DFT results

the reaction MoO2Br2* → MoOBr2* + O* on Mo(110) precovered with 7.1 NH per nm², 1.12 nm² cell by harmonic transition-state theory on optB88-vdW//rev-vdW-DF2 (remark: the same calculation in rev-vdW-DF2 missed its lab check on clean surfaces' barriers; the layer rearranges into a higher form than its reference, and a lower one may exist; the layer has a lower arrangement that the search missed; the search may have missed a lower arrangement of the layer; may be too fast, as any rise to the separated fragments isn't counted) => log10 k_fwd (s⁻¹) at 200 °C 8.0, log10 k_fwd (s⁻¹) at 300 °C 8.8, log10 k_fwd (s⁻¹) at 400 °C 9.4
cyclo[CH2CH2CHCHCH](ad) → HCp(ad) + H(ad) step on the mixed Ni/Si termination of NiSi(111) by harmonic transition-state theory on RPBE//rev-vdW-DF2 => log10 k_fwd (s⁻¹) at 200 °C -1.5, log10 k_fwd (s⁻¹) at 300 °C 1.0, log10 k_fwd (s⁻¹) at 400 °C 2.8, lg(k_rev/s⁻¹) at 300 °C, site-normalised, unit coverages 4.3
the reaction CHCHCHCHC* → CHCHCHC* + CH* on Ru(0001) by harmonic transition-state theory on r2SCAN+rVV10//rev-vdW-DF2 (remark: the same calculation in rev-vdW-DF2 missed its lab check on barriers) => log10 k_fwd (s⁻¹) at 200 °C 0.5, log10 k_fwd (s⁻¹) at 300 °C 2.7, log10 k_fwd (s⁻¹) at 400 °C 4.3, lg(k_rev/s⁻¹) at 300 °C, site-normalised, unit coverages 0.1
protonation of adsorbed acac by NH3* to form Hacac* and NH2* on Ir(211), Hacac: acetylacetone (enol), acac: acetylacetonate by harmonic transition-state theory on optB88-vdW//rev-vdW-DF2 (remark: the same calculation in rev-vdW-DF2 missed its lab check on barriers; the barrier may be too low, as DFT didn't follow the whole path) => log10 of the forward rate constant in site⁻¹ s⁻¹ at 200 °C and unit coverages 2.9, log10 of the forward rate constant in site⁻¹ s⁻¹ at 300 °C and unit coverages 4.6, log10 of the forward rate constant in site⁻¹ s⁻¹ at 400 °C and unit coverages 5.8, lg(k_rev/s⁻¹) at 300 °C, site-normalised, unit coverages 5.8
reaction Cu(Me-amd)* → Cu* + Me-amd* on Cu(111), Me-amd: N,N'-dimethylacetamidinate by harmonic transition-state theory on RPBE//rev-vdW-DF2 (remark: the saddle has no imaginary mode on a rigid slab) => log10 k_fwd (s⁻¹) at 200 °C 11.5, log10 k_fwd (s⁻¹) at 300 °C 11.7, log10 k_fwd (s⁻¹) at 400 °C 11.9, lg(k_rev/s⁻¹) at 300 °C, site-normalised, unit coverages 10.5, log10 of the reaction probability per incident gas molecule at 300 °C 0.0
C2H4* → 2 CH2* on Si-terminated CoSi2(111) by harmonic transition-state theory on RPBE//rev-vdW-DF2 (remark: the barrier may be too low, as DFT didn't follow the whole path) => log10 k_fwd (s⁻¹) at 200 °C 5.4, log10 k_fwd (s⁻¹) at 300 °C 6.8, log10 k_fwd (s⁻¹) at 400 °C 7.7, lg(k_rev/s⁻¹) at 300 °C, site-normalised, unit coverages 6.2, log10 of the reaction probability per incident gas molecule at 300 °C -9.7
the reaction SiH2CH3* → CH3* + SiH2* on Si-terminated Mo5Si3(110) by harmonic transition-state theory on RPBE//rev-vdW-DF2 => log10 k_fwd (s⁻¹) at 200 °C -7.9, log10 k_fwd (s⁻¹) at 300 °C -4.4, log10 k_fwd (s⁻¹) at 400 °C -1.9, lg(k_rev/s⁻¹) at 300 °C, site-normalised, unit coverages 1.2
elementary step MoF5(ads) + H(ads) → MoF4(ads) + HF(ads) on the Si-terminated (110) surface of Mo3Si by harmonic transition-state theory on optB88-vdW//rev-vdW-DF2 (remark: the same calculation in rev-vdW-DF2 missed its lab check on barriers; a lower path, on which other bonds change too, may exist) => log10 of the forward rate constant in site⁻¹ s⁻¹ at 200 °C and unit coverages 1.4, log10 of the forward rate constant in site⁻¹ s⁻¹ at 300 °C and unit coverages 3.6, log10 of the forward rate constant in site⁻¹ s⁻¹ at 400 °C and unit coverages 5.2
loss of one H atom from adsorbed CH2CHCHCHO to the Rh(111) surface, leaving CH2CHCHCO* and H* by harmonic transition-state theory on RPBE//rev-vdW-DF2 => log10 k_fwd (s⁻¹) at 200 °C 9.9, log10 k_fwd (s⁻¹) at 300 °C 10.4, log10 k_fwd (s⁻¹) at 400 °C 10.8, lg(k_rev/s⁻¹) at 300 °C, site-normalised, unit coverages 7.6
splitting of surface-bound NH2 into surface-bound NH and one hydrogen adatom on the (001) face of beta-Mo2N terminated by molybdenum and nitrogen by harmonic transition-state theory on rev-vdW-DF2 (remark: this method missed its lab check on barriers) => log10 k_fwd (s⁻¹) at 200 °C 2.9, log10 k_fwd (s⁻¹) at 300 °C 4.7, log10 k_fwd (s⁻¹) at 400 °C 6.0, lg(k_rev/s⁻¹) at 300 °C, site-normalised, unit coverages 0.4
H loss from adsorbed CH4 to give CH3* and H* on Al/Ni-terminated NiAl(110) with 12.8 atoms/nm² of predeposited Al, surface cell area 0.94 nm² by harmonic transition-state theory on optB88-vdW//rev-vdW-DF2 (remark: the same calculation in rev-vdW-DF2 missed its lab check on clean surfaces' barriers) => log10 k_fwd (s⁻¹) at 200 °C -5.2, log10 k_fwd (s⁻¹) at 300 °C -2.6, log10 k_fwd (s⁻¹) at 400 °C -0.7, log10 of the reaction probability per incident gas molecule at 300 °C -13.3
loss of one H atom from adsorbed CH3CH(C)NCHCNCCH2 to the Ni(111) surface, leaving CH3CH(C)NCHCNCCH* and H* by harmonic transition-state theory on optB88-vdW//rev-vdW-DF2 (remark: the same calculation in rev-vdW-DF2 missed its lab check on barriers; close to its periodic image, so may depend on the cell's size) => log10 k_fwd (s⁻¹) at 200 °C 7.3, log10 k_fwd (s⁻¹) at 300 °C 8.4, log10 k_fwd (s⁻¹) at 400 °C 9.2, lg(k_rev/s⁻¹) at 300 °C, site-normalised, unit coverages 6.5
elementary step SiBr3CH3* + * → SiBr2CH3* + Br* on C54-TiSi2(111) with Si termination by harmonic transition-state theory on RPBE//rev-vdW-DF2 (remark: the reactant is unbound in this method, so this means little) => log10 k_fwd (s⁻¹) at 200 °C 4.6, log10 k_fwd (s⁻¹) at 300 °C 6.0, log10 k_fwd (s⁻¹) at 400 °C 7.0
CH2N_ads → CH2_ads + N_ads on aluminum-terminated Al3Ti(110) by harmonic transition-state theory on r2SCAN+rVV10//rev-vdW-DF2 (remark: the same calculation in rev-vdW-DF2 missed its lab check on barriers) => log10 k_fwd (s⁻¹) at 200 °C 1.6, log10 k_fwd (s⁻¹) at 300 °C 3.6, log10 k_fwd (s⁻¹) at 400 °C 5.1, lg(k_rev/s⁻¹) at 300 °C, site-normalised, unit coverages 0.5
reaction Ta((CH3)3CN)(N(CH3)2)3(NH)* + H* → Ta((CH3)3CN)(N(CH3)2)2(NH)* + HN(CH3)2* on N-terminated ε-TaN(10-11) by harmonic transition-state theory on RPBE//rev-vdW-DF2 (remark: a much lower path may exist) => log10 of the forward rate constant in site⁻¹ s⁻¹ at 200 °C and unit coverages -13.0, log10 of the forward rate constant in site⁻¹ s⁻¹ at 300 °C and unit coverages -8.4, log10 of the forward rate constant in site⁻¹ s⁻¹ at 400 °C and unit coverages -5.1, lg(k_rev/s⁻¹) at 300 °C, site-normalised, unit coverages -18.0
the reaction CH3CH* → CH3* + CH* on Al-terminated Al3Ta(110) by harmonic transition-state theory on optB88-vdW//rev-vdW-DF2 (remark: the same calculation in rev-vdW-DF2 missed its lab check on barriers) => log10 k_fwd (s⁻¹) at 200 °C -1.8, log10 k_fwd (s⁻¹) at 300 °C 0.8, log10 k_fwd (s⁻¹) at 400 °C 2.7, lg(k_rev/s⁻¹) at 300 °C, site-normalised, unit coverages 0.6
elementary step SiF3N(CH3)2* → N(CH3)2* + SiF3* over the Si termination of hexagonal MoSi2(10-11) by harmonic transition-state theory on r2SCAN+rVV10//rev-vdW-DF2 (remark: the same calculation in rev-vdW-DF2 missed its lab check on barriers; the saddle is mainly another motion than the bond's breaking) => log10 k_fwd (s⁻¹) at 200 °C 6.1, log10 k_fwd (s⁻¹) at 300 °C 6.9, log10 k_fwd (s⁻¹) at 400 °C 7.5, lg(k_rev/s⁻¹) at 300 °C, site-normalised, unit coverages 2.4, log10 of the reaction probability per incident gas molecule at 300 °C -5.7